{"formula": "a-InGaZnO4 at a low density of 5.53 g/cm³", "case": "O atom (neighbours In at 2.03 Å (which has 6 O), In at 2.04 Å (5 O), In at 2.19 Å (5 O)), defect-free, quenched sample 4, 1 eV broadening, energy scale calibrated to ZnO's measured peak", "xc": "r2SCAN with a full core hole", "remark": "not checked against measurements; a learned potential made the glass", "O K-edge absorption intensity at the top of peak 1 of 4 (as a cross section) [Mb]": 0.69, "O K-edge absorption cross section at the 2nd of 4 peaks [Mb]": 0.74, "σ_peak (O K-edge XAS, peak 3 of 4) [Mb]": 0.77, "cross section at the 4th of 4 maxima in the O K-edge XANES [Mb]": 0.31}